Simulation summary

With r2SCAN, we obtain for In4BiSb3 in No. 107 (at a pressure of 2 GPa) a frequency of the lowest Γ-point optical mode (negative values denote imaginary frequencies) of 34.88 cm^-1.

With r2SCAN, we obtain for A15 V3Au in No. 223 a ΔHf of -0.08 eV atom⁻¹.